Computed values

α-gallium oxide, Si atom occupying a Ga lattice site, 1 in 16 by PBE → lattice parameter a 5.063 Å, length of lattice vector c 13.65 Å, average distance from the dopant site to its 6 nearest neighbors 1.850 Å, ΔV_atom/V_atom 0.268 %
TiGa₃ intermetallic [Pm3̄m] by PBEsol → N(E) within ~0.2 eV of EF 0.549 states/eV per atom, average band velocity magnitude at EF 5.770 10⁵ m/s
MoSSe [Pm], I substituting for Se (site 2 of 4), 1 in 8 by LDA (remark: doubtful: it includes the strain energy of another functional's geometry) → substitution energy 1.2 eV
wurtzite ZnO [P63mc], (10-10) surface, 5.7 Å film by LDA (remark: doubtful: it includes the strain energy of another functional's geometry) → surface energy γ 0.9 J/m^2
Ca2Sb [I4/mmm], (100) surface, 9.4 Å film by PBE (remark: doubtful: it includes the strain energy of another functional's geometry) → surface energy γ 0.7 J/m^2
Fe [Im-3m], (110) surface, 13.6 Å film by PBEsol → N(E) within ~0.2 eV of EF 0.987 states/eV per atom, electron spin polarization in an energy window around EF 27.42 %, maximum atom-resolved spin moment 2.419 μB
Al2AsP [P-4m2], Ge substituting for Al, 1 in 16 by PBE → lattice parameter a 3.979 Å, length of lattice vector c 5.624 Å, average distance from the dopant site to its 4 nearest neighbors 2.500 Å, ΔV_atom/V_atom 0.504 %
NaBi [P4/mmm], (110) surface, 4.8 Å film by PBE → workfunction 2.6 eV